At the DFT-r2SCAN level, tetragonal Y₄Rh₃Zn (P4/mmm, #123) shows a 4d-projected local density of states at the Fermi level per eV per yttrium atom of 0.49, a 4d-projected local density of states at the Fermi level per eV per rhodium atom of 0.51 and a 3d-projected local density of states at the Fermi level per eV per zinc atom of 0.013.